Simulation summary

- the reaction CH2CHCH2* + O* → CH2CHCH* + OH* on Rh(211): harmonic transition-state theory on rev-vdW-DF2 (remark: this method missed its lab check on barriers) log10 of the forward rate constant in s⁻¹ (200 °C, per site at unit coverages) -3.1, log10 of the forward rate constant in s⁻¹ (300 °C, per site at unit coverages) -0.5, log10 of the forward rate constant in s⁻¹ (400 °C, per site at unit coverages) 1.4, log10 of the backward rate constant in s⁻¹ (300 °C, per site at unit coverages) 1.1
- CF₂ on clean anatase TiO₂(101), coverage 0.86 per nm², reacted: split into CF (on O and Ti) and F (on Ti), 1 C-F bond opened: RPBE-D3//r2SCAN+rVV10 (remark: not checked against measurements; other products may be lower) reactive adsorption energy from the gas (negative if exothermic) -2.00 eV
- Sn-doped SrTiO₃ perovskite (6 Sn replacing Ti per 8 f.u.), one quasi-random cell, stress-free: DFT (LDA) (remark: not checked against measurements) energy relative to 0.25 perovskite SrTiO3 + 0.75 perovskite SrSnO3 32.1 meV per formula unit
- the gas-phase dissociative electron attachment e⁻ + Zn(OAc) → Zn + OAc⁻: CCSD(T)//ωB97X-D3(BJ) (remark: not checked against measurements) thermochemical threshold energy at 0 K -1.01 eV